DFT results

- AcBC2N2 (space group P21/m, no. 11): DFT (PBEsol) net moment 0.00 μB per atom
- LuTaO4 (space group P21/c, no. 14): r2SCAN meta-GGA net moment 0.00 μB per atom